First-principles data

crystal  case  method  remark  result
CH₃CH₂CHCH on the Si-terminated PtSi(011) surface (axes b < a < c)  -  RPBE//rev-vdW-DF2  the same calculation in rev-vdW-DF2 missed its lab check  E_f (vs. CH₄(g), H₂(g)) 3.47 eV
Cl_O in amorphous In-Ga-Zn-O (In:Ga:Zn = 3:2:1)  mean over sites, Fermi level at the conduction band minimum, against ½Cl2 and ½O2  r²SCAN  a learned potential made the glass; not checked against measurements; some of its traps are shallow in r2SCAN, and may ionise in a larger cell  energy of formation for charge state -1 3.74 eV
single O₂ molecule in an interstitial position in amorphous 1:3 In-Zn oxide  at a site beside a void where it rests at charge 0 as a triplet O2 molecule, with O bonded to Zn at 2.23 Å, and O bonded to In at 2.48 Å, Fermi level at the conduction band minimum, against O2 gas  HISS  a learned potential made the glass; not checked against measurements, and a related check on crystals missed; without dispersion; one site in one model  energy of formation for charge state 0 1.98 eV; energy of formation for charge state -1 0.27 eV; energy of formation for charge state -2 -0.34 eV
substitutional chlorine impurity (Cl_O) in amorphous In₂O₃  at an O site originally bonded to In at 2.10 Å, In at 2.18 Å, In at 2.21 Å, In at 2.22 Å, Fermi level at the conduction band minimum, against ½Cl2 and ½O2  HSE  a learned potential made the glass; not checked against measurements; one site in one model  energy of formation for charge state +1 1.13 eV
CN adsorbed on Si-terminated tetragonal MoSi2(112)  -  r²SCAN+rVV10//rev-vdW-DF2  the same calculation in rev-vdW-DF2 missed its lab check  ΔEf (vs. CH₄(g), NH₃(g), H₂(g)) 2.59 eV
W(N(CH3)2) adsorbed on W(110)  -  optB88-vdW//rev-vdW-DF2  the same calculation in rev-vdW-DF2 missed its lab check  ΔE_form (ref. W(s), CH₄(g), NH₃(g), H₂(g)) 1.78 eV
Mo(NH2)(HF)F5 adsorbed on Mo/N-terminated β-Mo2N(001)  -  RPBE//rev-vdW-DF2  the same calculation in rev-vdW-DF2 missed its lab check; some starts fell apart, so it may be short-lived  ΔE_form (ref. Mo(s), HF(g), NH₃(g), H₂(g)) -3.73 eV
O interstitial in an amorphous In-Ga mixed oxide (In:Ga = 2:1 by moles of metal)  at a site where it rests at charge 0 as a peroxide ion, with O bonded to Ga at 1.88 Å, In at 2.39 Å, and O bonded to Ga at 1.90 Å, In at 2.23 Å, Fermi level at the conduction band minimum, against ½O2  HSE06 (relaxed in HSE06)  a learned potential made the glass; not checked against measurements, and a related check on crystals missed; one site in one model  energy of formation for charge state 0 0.85 eV; energy of formation for charge state -2 -0.69 eV
SiH2 adsorbed on Ru(10-11)  -  rev-vdW-DF2  this method missed its lab check; some starts fell apart, so it may be short-lived  E_f (vs. SiH₄(g), H₂(g)) -2.20 eV
O interstitial in an amorphous In-Zn mixed oxide (In:Zn = 1:1 by moles of metal)  at a site where it rests at charge 0 as a peroxide ion, with O bonded to Zn at 2.02 Å, In at 2.24 Å, and O bonded to In at 2.19 Å, In at 2.32 Å, Fermi level at the conduction band minimum, against ½O2  DD-PBE0  a learned potential made the glass; not checked against measurements, and a related check on crystals missed; one site in one model; includes a lasting rearrangement of the glass  energy of formation for charge state 0 0.34 eV; energy of formation for charge state -2 -1.00 eV
single O₂ molecule in an interstitial position in low-density (5.53 g/cm³) amorphous InGaZnO₄  mean over sites beside voids, Fermi level at the conduction band minimum, against O2 gas  HISS  a learned potential made the glass; not checked against measurements, and a related check on crystals missed; without dispersion  energy of formation for charge state 0 0.44 eV; energy of formation for charge state -1 -0.44 eV; energy of formation for charge state -2 -1.00 eV
MoCp(CO) adsorbed on Mo(321)  -  optB88-vdW//rev-vdW-DF2  the same calculation in rev-vdW-DF2 missed its lab check  ΔE_form (ref. Mo(s), CH₄(g), H₂O(g), H₂(g)) 3.86 eV
oxygen vacancy (V_O) close to the interface between amorphous HfO₂ and amorphous Al₂O₃  1.7 Å into the amorphous HfO2 from interface 2, at a site bonded to 1 Al + 2 Hf, Fermi level at the VBM of amorphous HfO2, against O2 molecules  HISS  one site in one model; includes a wider rearrangement of the stack; not converged with the cell's size; a lower structure may be missing; not checked against measurements  formation energy for a defect charge of +2 -3.35 eV
N on O's site in amorphous In-Ga-Zn oxide (In:Ga:Zn = 5:1:3)  at an O site originally bonded to Zn at 1.91 Å, Zn at 1.99 Å, In at 2.25 Å, Fermi level at the conduction band minimum, against ½N2 and ½O2  HSE06 (relaxed in HSE06)  a learned potential made the glass; not checked against measurements, and a related check on crystals missed; one site in one model  energy of formation for charge state +1 4.83 eV; energy of formation for charge state 0 4.66 eV; energy of formation for charge state -1 3.99 eV
H interstitial in an amorphous In-Zn mixed oxide (In:Zn = 1:2 by moles of metal)  mean over sites, Fermi level at the conduction band minimum, against ½H2  r²SCAN  a learned potential made the glass; not checked against measurements  energy of formation for charge state +1 -1.13 eV
adsorbed CCHC on Ni(111)  -  RPBE//rev-vdW-DF2  the same calculation in rev-vdW-DF2 missed its lab check  E_f (vs. CH₄(g), H₂(g)) 5.37 eV
F_i in a-In-Ga-Zn-O (In:Ga:Zn = 3:1:1)  at a site where it rests at charge -1 as a fluoride ion, with F bonded to Ga at 2.13 Å, In at 2.13 Å, Fermi level at the conduction band minimum, against ½F2  HSE06 (relaxed in HSE06)  a learned potential made the glass; not checked against measurements; one site in one model  energy of formation for charge state -1 -2.45 eV
Ni(CH3N(CH3)CH2C(CH3)O) adsorbed on Ni/Si-terminated NiSi(010) (axes b < a < c)  -  rev-vdW-DF2  this method missed its lab check  formation energy relative to Ni(s), CH₄(g), H₂O(g), NH₃(g) and H₂(g) 2.29 eV
O interstitial in an amorphous In-Ga mixed oxide (In:Ga = 1:2 by moles of metal)  at a site where it rests at charge 0 as a peroxide ion, with O bonded to Ga at 1.82 Å, and O bonded to Ga at 1.81 Å, Ga at 2.22 Å, Fermi level at the conduction band minimum, against ½O2  r²SCAN  a learned potential made the glass; not checked against measurements, and a related check on crystals missed; one site in one model; includes a lasting rearrangement of the glass  energy of formation for charge state -2 -1.55 eV
N_O in amorphous In-Ga-Zn-O (In:Ga:Zn = 2:1:2)  at an O site originally bonded to Ga at 1.94 Å, Zn at 1.98 Å, Zn at 1.99 Å, In at 2.22 Å, Fermi level at the conduction band minimum, against ½N2 and ½O2  HSE  a learned potential made the glass; not checked against measurements, and a related check on crystals missed; a single hole may be bound too weakly; one site in one model; includes a lasting rearrangement of the glass  energy of formation for charge state 0 4.93 eV
RuH₂(PF₃)* on mixed Ru/Si-terminated RuSi(110) (CsCl structure)  -  r²SCAN+rVV10//rev-vdW-DF2  the same calculation in rev-vdW-DF2 missed its lab check  ΔE_form (ref. Ru(s), HF(g), PH₃(g), H₂(g)) -2.89 eV
interstitial N₂ in amorphous InGaZnO_x (In:Ga:Zn = 1:4:1)  at a site beside a void where it rests at charge 0 as an N2 molecule, with N bonded to no metal, and N bonded to no metal, Fermi level at the conduction band minimum, against N2 gas  HSE06 (relaxed in HSE06)  a learned potential made the glass; not checked against measurements; without dispersion; one site in one model  energy of formation for charge state 0 2.00 eV
substitutional silicon defect (Si_C) near the SiO₂-on-SiC interface (4H polytype, (11̄00) plane)  0.2 Å into the amorphous SiO2 from interface 1, at a site bonded to 1 O + 3 Si, Fermi level at the VBM of 4H-SiC, against Si and graphite  r²SCAN  one site in one model; not checked against measurements  formation energy for a defect charge of +1 0.30 eV; formation energy for a defect charge of 0 0.54 eV; formation energy for a defect charge of -1 3.64 eV; formation energy for a defect charge of -2 7.17 eV
N_O in amorphous In-Ga-Zn-O (In:Ga:Zn = 2:2:1)  at an O site originally bonded to Ga at 1.79 Å, In at 2.10 Å, In at 2.12 Å, Fermi level at the conduction band minimum, against ½N2 and ½O2  HISS  a learned potential made the glass; not checked against measurements, and a related check on crystals missed; one site in one model  energy of formation for charge state +1 7.11 eV; energy of formation for charge state -1 3.92 eV